When the gas-phase dissociation W(CO)5(CNMe)⁺ → W(CO)4(CNMe)⁺ + CO (CNMe: methyl isocyanide) is calculated with ωB97M-V//ωB97X-D3(BJ) (remark: not checked against measurements; far from the other functionals), the ΔE$_{diss}$(0 K) is 1.70 eV.
When the gas-phase dissociation GaMe(iPr)⁺ → GaMe⁺ + iPr is calculated with ωB97M-V//ωB97X-D3(BJ) (remark: not checked against measurements), the ΔE$_{diss}$(0 K) is 3.02 eV.
When the gas-phase dissociation V(OH)3⁺ → V(OH)2⁺ + OH is calculated with ωB97M-V//ωB97X-D3(BJ) (remark: not checked against measurements), the ΔE$_{diss}$(0 K) is 3.76 eV.
When OH neutral loss (RuF₂(OH)⁻ → RuF₂⁻, gas phase) is calculated with ωB97M-V//ωB97X-D3(BJ) (remark: not checked against measurements; a ground state's spin is unsure), the ΔE$_{diss}$(0 K) is 2.81 eV.
We ran ωB97M-V//ωB97X-D3(BJ) on the gas-phase dissociation ZnCl2⁻ → ZnCl⁻ + Cl (remark: not checked against measurements) and found that its ΔE$_{diss}$(0 K) is 3.34 eV.
We ran ωB97M-V//ωB97X-D3(BJ) on the gas-phase dissociation WO2Cl⁻ → WOCl + O⁻ (remark: not checked against measurements) and found that its ΔE$_{diss}$(0 K) is 8.14 eV.
We ran ωB97M-V//ωB97X-D3(BJ) on the gas-phase reaction GeH$_2$I⁻ → GeH$_2$⁻ + I (remark: not checked against measurements) and found that its ΔE$_{diss}$(0 K) is 3.24 eV.
We ran ωB97M-V//ωB97X-D3(BJ) on the gas-phase dissociation TiCl3(OMe)⁺ → TiCl2(OMe) + Cl⁺ (remark: not checked against measurements) and found that its ΔE$_{diss}$(0 K) is 6.06 eV.
When the gas-phase dissociation SiMe(OSiH3)⁻ → SiMe + SiH3O⁻ is calculated with ωB97M-V//ωB97X-D3(BJ) (remark: not checked against measurements), the ΔE$_{diss}$(0 K) is 2.52 eV.
When the gas-phase dissociation Si(iBu)F2⁺ → SiF2⁺ + iBu is calculated with ωB97M-V//ωB97X-D3(BJ) (remark: not checked against measurements), the ΔE$_{diss}$(0 K) is 5.39 eV.
When the gas-phase dissociation phenol⁺ → Ph⁺ + OH is calculated with ωB97M-V//ωB97X-D3(BJ) (remark: not checked against measurements), the ΔE$_{diss}$(0 K) is 4.55 eV.
When the V + O⁻ dissociation channel of gas-phase VO⁻ is calculated with ωB97M-V//ωB97X-D3(BJ) (remark: not checked against measurements; unsure, as CCSD(T) disagrees; a ground state's spin is unsure), the ΔE$_{diss}$(0 K) is 5.72 eV.
We ran ωB97M-V//ωB97X-D3(BJ) on the dissociation of AlCl⁺ in vacuum into a neutral aluminum atom and a singly charged chlorine cation (remark: not checked against measurements) and found that its ΔE$_{diss}$(0 K) is 9.00 eV.
When the gas-phase dissociation Ta(NtBu)⁻ → Ta + NtBu⁻ is calculated with ωB97M-V//ωB97X-D3(BJ) (remark: not checked against measurements; unsure, as CCSD(T) disagrees; an atom's spin-orbit lowering may be too small), the ΔE$_{diss}$(0 K) is 5.64 eV.
We ran ωB97M-V//ωB97X-D3(BJ) on the gas-phase dissociation BFI⁺ → BI + F⁺ (remark: not checked against measurements) and found that its ΔE$_{diss}$(0 K) is 15.72 eV.
We ran ωB97M-V//ωB97X-D3(BJ) on the gas-phase reaction AsO$_2$Cl⁻ → AsOCl⁻ + O (remark: not checked against measurements) and found that its ΔE$_{diss}$(0 K) is 4.00 eV.
When the gas-phase dissociation AlMe2F⁻ → AlMeF + CH3⁻ is calculated with ωB97M-V//ωB97X-D3(BJ) (remark: not checked against measurements; the ion is at best metastable), the ΔE$_{diss}$(0 K) is 3.56 eV.
When the gas-phase dissociation HfF3(NMe2)⁺ → HfF3⁺ + NMe2 is calculated with ωB97M-V//ωB97X-D3(BJ) (remark: not checked against measurements; a structure keeps a stray imaginary mode), the ΔE$_{diss}$(0 K) is 3.59 eV.
We ran ωB97M-V//ωB97X-D3(BJ) on the dissociation of gaseous C$_2$F$_5$CH$_2$OH⁺ into CF$_3$CF$_2$CH$_2$O and H⁺ (parent molecule: 2,2,3,3,3-pentafluoro-1-propanol) (remark: not checked against measurements) and found that its ΔE$_{diss}$(0 K) is 7.10 eV.
We ran ωB97M-V//ωB97X-D3(BJ) on the gas-phase dissociation GaHEt2⁺ → GaEt2⁺ + H (remark: not checked against measurements) and found that its ΔE$_{diss}$(0 K) is 0.85 eV.
We ran ωB97M-V//ωB97X-D3(BJ) on removal of one neutral PH$_3$ fragment from the free InH$_2$(PH$_3$)⁻ ion to leave InH$_2$⁻ (remark: not checked against measurements) and found that its ΔE$_{diss}$(0 K) is 0.16 eV.
We ran ωB97M-V//ωB97X-D3(BJ) on the gas-phase dissociation Si(NMe2)2(OMe)⁺ → Si(NMe2)(OMe) + NMe2⁺ (remark: not checked against measurements; a ground state's spin is unsure; the ion is taken intact, though it has a lower isomer) and found that its ΔE$_{diss}$(0 K) is 5.37 eV.
When the gas-phase dissociation Nb(NtBu)(NEt2)3⁻ → Nb(NtBu)(NEt2)2 + NEt2⁻ is calculated with ωB97M-V//ωB97X-D3(BJ) (remark: not checked against measurements), the ΔE$_{diss}$(0 K) is 2.97 eV.
When the gas-phase dissociation Au(CNMe)⁻ (in loosely held pieces) → Au + CNMe⁻ (as loosely held pieces) (CNMe: methyl isocyanide) is calculated with ωB97M-V//ωB97X-D3(BJ) (remark: not checked against measurements), the ΔE$_{diss}$(0 K) is 2.65 eV.